bridgmanite (magnesium metasilicate) (No. 62), (0 0 1) slab, 4.8 Å thick by rigid-ion Morse (force field) -> E<sub>surf</sub> 1.76 J/m²
SiSn (No. 216), neutral tin vacancy, Sn-rich case, periodic cell with 32 atoms by PET-OMat-S (machine-learned potential) -> formation enthalpy 3.19 eV
WS2 (P63/mmc), sheet, 4 layers by LDA -> reciprocal of the direction-averaged inverse hole effective mass 0.631 m_0
rutile VO2 (P42/mnm), (100) surface, 6.8 Å film by PBEsol -> DOS within ~0.2 eV of E<sub>F</sub> 0.428 states/eV per atom, near-E<sub>F</sub> spin polarization 74.57 %
zinc germanium nitride (ZnGeN<sub>2</sub>) (No. 160), (11-20) slab, 6.4 Å thick by PBE -> computed direct gap E<sub>g</sub>,dir 0.801 eV; vs measured: bulk ZnGeN2 (Pna21): band gap = 3.3 eV (approximate value)
CO2 (P3121), (0001) surface, 6.1 Å film by PBE+D3(BJ) -> ionization energy 9.20 eV
AuSr<sub>2</sub>C(0 0 1) slab (No. 63), 5.0 Å thick by PBE -> DOS within ~0.2 eV of E<sub>F</sub> 1.598 states/eV per atom
Na4AsBr (I4/mmm), tellurium replacing bromine, 1 in 4 by LDA (remark: doubtful) -> total spin magnetic moment of the cell 0.406 Bohr magnetons, maximum spin magnetic moment on a single atom 0.141 Bohr magnetons